HfIr6Zn5 (Cmmm); r2SCAN; states at Fermi level with spin-orbit coupling 0.39 per eV per atom; cohesive energy with spin-orbit coupling 4.70 eV/atom